{"formula": "Ca3Pd4Al4", "sg": "#71", "xc": "r2SCAN", "ΔE_f [eV atom⁻¹]": -0.8}
{"formula": "MnAu6Al", "sg": "#139", "xc": "r2SCAN", "ΔE_f [eV atom⁻¹]": -0.2}
{"formula": "MgFe2SnO6", "sg": "#146", "xc": "r²SCAN+U", "ΔE_f [eV atom⁻¹]": -2.0}
{"formula": "Ti2TeS2", "sg": "#11", "xc": "r2SCAN", "ΔE_f [eV atom⁻¹]": -1.3}
{"formula": "K4Tb3ErS8", "sg": "#166", "xc": "r²SCAN+rVV10", "ΔE_f [eV atom⁻¹]": -2.2}
{"formula": "SrMgPdAg", "sg": "R3m", "xc": "r2SCAN", "ΔE_f [eV atom⁻¹]": -0.4}
{"formula": "RaCdP2O7", "sg": "P-1", "xc": "r2SCAN", "ΔE_f [eV atom⁻¹]": -2.6}
{"formula": "NiAsSe", "sg": "#29", "xc": "r2SCAN", "ΔE_f [eV atom⁻¹]": -0.3}